Compound  Space group  Functional  Result
tetragonal BaAu2Si  I-42d  r2SCAN  plasma frequency 0.64 eV; rms Fermi velocity 2.68 ×10⁵ m/s; resistivity times mean free path 355 ×10⁻¹⁶ Ω m²; lowest plasma frequency 0.55 eV; highest plasma frequency 0.80 eV; resistivity times mean free path along best axis 256 ×10⁻¹⁶ Ω m²
cubic CaYMgZn  F-43m  r2SCAN  plasma frequency 4.44 eV; rms Fermi velocity 5.19 ×10⁵ m/s; resistivity times mean free path 13.6 ×10⁻¹⁶ Ω m²
Ni2IrSb6  P-31m  r2SCAN  plasma frequency 3.11 eV; rms Fermi velocity 5.16 ×10⁵ m/s; resistivity times mean free path 28.9 ×10⁻¹⁶ Ω m²; lowest plasma frequency 2.50 eV; highest plasma frequency 4.05 eV; resistivity times mean free path along best axis 18.9 ×10⁻¹⁶ Ω m²
tetragonal Ba2PtAuN  P4/mmm  r²SCAN+rVV10  plasma frequency 3.96 eV; rms Fermi velocity 6.16 ×10⁵ m/s; resistivity times mean free path 20.6 ×10⁻¹⁶ Ω m²; lowest plasma frequency 3.53 eV; highest plasma frequency 4.69 eV; resistivity times mean free path along best axis 14.6 ×10⁻¹⁶ Ω m²
orthorhombic Ho2Ni3B6  Cmmm  r2SCAN  plasma frequency 3.33 eV; rms Fermi velocity 3.75 ×10⁵ m/s; resistivity times mean free path 18.4 ×10⁻¹⁶ Ω m²; lowest plasma frequency 2.76 eV; highest plasma frequency 3.63 eV; resistivity times mean free path along best axis 15.8 ×10⁻¹⁶ Ω m²
La2ZnAl7  P4mm  r2SCAN  plasma frequency 4.37 eV; rms Fermi velocity 5.68 ×10⁵ m/s; resistivity times mean free path 15.9 ×10⁻¹⁶ Ω m²; lowest plasma frequency 4.32 eV; highest plasma frequency 4.39 eV; resistivity times mean free path along best axis 15.4 ×10⁻¹⁶ Ω m²
monoclinic NbV2Pd6  C2/m  r2SCAN  plasma frequency 2.08 eV; rms Fermi velocity 2.59 ×10⁵ m/s; resistivity times mean free path 32.1 ×10⁻¹⁶ Ω m²; lowest plasma frequency 1.39 eV; highest plasma frequency 2.47 eV; resistivity times mean free path along best axis 23.3 ×10⁻¹⁶ Ω m²
orthorhombic Ba2Pt3Si5  Ibam  r2SCAN  plasma frequency 3.04 eV; rms Fermi velocity 4.69 ×10⁵ m/s; resistivity times mean free path 27.3 ×10⁻¹⁶ Ω m²; lowest plasma frequency 2.56 eV; highest plasma frequency 3.29 eV; resistivity times mean free path along best axis 23.1 ×10⁻¹⁶ Ω m²
rhombohedral Sc8PTe4S3  R-3m  r2SCAN  plasma frequency 2.77 eV; rms Fermi velocity 4.15 ×10⁵ m/s; resistivity times mean free path 29.5 ×10⁻¹⁶ Ω m²; lowest plasma frequency 1.57 eV; highest plasma frequency 3.20 eV; resistivity times mean free path along best axis 22.5 ×10⁻¹⁶ Ω m²
monoclinic In4Ga3Sn2  C2/c  r2SCAN  plasma frequency 5.40 eV; rms Fermi velocity 8.20 ×10⁵ m/s; resistivity times mean free path 14.8 ×10⁻¹⁶ Ω m²; lowest plasma frequency 4.91 eV; highest plasma frequency 6.22 eV; resistivity times mean free path along best axis 11.8 ×10⁻¹⁶ Ω m²
La5Sn2Sb2  Cmce  r²SCAN+rVV10  plasma frequency 1.61 eV; rms Fermi velocity 2.15 ×10⁵ m/s; resistivity times mean free path 44.0 ×10⁻¹⁶ Ω m²; lowest plasma frequency 1.31 eV; highest plasma frequency 1.81 eV; resistivity times mean free path along best axis 36.6 ×10⁻¹⁶ Ω m²
tetragonal LaYRh4Ge4  P4/mmm  r2SCAN  plasma frequency 3.86 eV; rms Fermi velocity 4.66 ×10⁵ m/s; resistivity times mean free path 17.9 ×10⁻¹⁶ Ω m²; lowest plasma frequency 3.31 eV; highest plasma frequency 4.78 eV; resistivity times mean free path along best axis 14.2 ×10⁻¹⁶ Ω m²